Calculated properties

tetragonal Fe2Ge (No. 139), (001) facet, 11.6 Å film by HISS → magnetic moment per atom 2.0 μ_B/atom
orthorhombic FeAl (iron monoaluminide) (No. 74) by HSE06 (remark: doubtful: the cells may be in different spin or electronic states, so their differences needn't come from the stated change) → magnetic moment per atom 1.2 μ_B/atom
tetragonal Zr4FeCu3 (No. 123), (110) facet, 6.8 Å film by HSE06 → magnetic moment per atom 0.2 μ_B/atom
tetragonal FeCo5Zn2 (No. 139), (100) facet, 9.8 Å film by PBEsol → magnetic moment per atom 1.2 μ_B/atom
hexagonal MgFe2 (No. 194), (10-10) facet, 4.1 Å film by PBEsol → magnetic moment per atom 1.5 μ_B/atom
hexagonal ZrFeSb (No. 186), (11-20) facet, 10.8 Å film by r²SCAN → magnetic moment per atom 0.6 μ_B/atom
orthorhombic ordered VTa0.5Nb0.5O4 (No. 71) by SCAN+rVV10 → magnetic moment per atom 0.3 μ_B/atom
tetragonal MnAl (manganese aluminum) (No. 123), (101) facet, 6.4 Å film by PBEsol → magnetic moment per atom 1.3 μ_B/atom